First-principles data

fluorine interstitial in low-density a-InGaZnO4 with a density of 4.75 g cm⁻³, fluoride site at q = -1, F–Zn bond lengths 2.00 and 2.07 Å, Fermi level at the CBM, referenced to ½F2 by HSE06 (relaxed in HSE06) (remark: a learned potential made the glass; not checked against measurements; one site in one model) -> defect formation energy E^f[X^q] for q = -1 -3.35 eV
cyclo[C(C(CH3)2)CHCHC(CH3)(O)CHCH] adsorbed on Ru(10-11) by optB88-vdW//rev-vdW-DF2 (remark: the same calculation in rev-vdW-DF2 missed its lab check) -> formation energy taking CH4(g), H2O(g) and H2(g) as reference states 6.38 eV
BH2 adsorbed on Mo(110) precovered with 8.9 Cl per nm², 1.12 nm² cell by RPBE//rev-vdW-DF2 (remark: the same calculation in rev-vdW-DF2 missed its lab check on clean surfaces; the layer rearranges into a higher form than its reference, and a lower one may exist) -> E_form using BH3 gas and H2 gas as references -0.46 eV, ΔE_ads relative to the clean surface (positive = weaker adsorption) 1.59 eV
adsorbed SiSiSi on Rh(211) by optB88-vdW//rev-vdW-DF2 (remark: the same calculation in rev-vdW-DF2 missed its lab check; an adsorbate's atoms are at most weakly bonded to each other) -> E_form using SiH4 gas and H2 gas as references -6.28 eV